crystal  system  functional  remark  result
boron diffusion from below toward the Rh(100) surface  from the preferred subsurface site in the top 2.15 Å to the preferred adsorption site, at 1.7 B atoms per nm²  RPBE on rescaled rev-vdW-DF2 geometries  not checked against measurements  overall energy barrier without zero-point correction 0.28 eV
H/Si(100)-(2×1) with one H at each end of every dimer  reaction Si-H* + SiH2(NMe2)2 → Si-SiH2(NMe2)* + HNMe2 (ligand exchange on a hydrogen-ended surface), A_cell = 1.18 nm²  HSE06-D3(BJ)//r2SCAN+rVV10 with a ωB97M-V cluster correction  not checked against measurements; a higher saddle may lie on the way; includes a rearrangement after desorption  overall ΔE‡ including the desorption step (greatest rise from any state to any that follows it) 1.11 eV